crystal & space group & case & functional & result & measured \\
\hline
CaPdZn2 & Pnma, #62 & - & r²SCAN & mean Bader basin volume (Ca) 14.3 Å³; mean Bader basin volume (Pd) 23.7 Å³; mean Bader basin volume (Zn) 19.0 Å³ & - \\
K2UO2S2 & C2/m, #12 & - & r2SCAN shifted to the HSE06 gap & refractive index at 589 nm (at 18° from a) 1.95; refractive index at 589 nm (at 12° from c) 2.20; refractive index at 589 nm (along b) 2.53 & - \\
Sr2MnSbSe5 & Cmc21, #36 & Mössbauer signal from 121Sb nuclei & r2SCAN+rVV10 & isomer shift against InSb (Sb) -6.68 mm/s; quadrupole coupling (Sb) 4.88 mm/s; field gradient Vzz (Sb) -11.1 ×10²¹ V/m²; field gradient's asymmetry (Sb) 0.00 & - \\
tetragonal Cu2S & - & - & r²SCAN & electron density of states mass 0.29 m_e; effective density of conduction states at 300 K 3.9e+18 per cm³; distance to the next conduction band 0.21 eV; hole mass 1.8 m_e; hole density of states mass 3.9 m_e; effective density of valence states at 300 K 1.9e+20 per cm³ & Cu2S (γ): hole mass 0.58 m_e (single crystal, 300 K, thermoelectric power) \\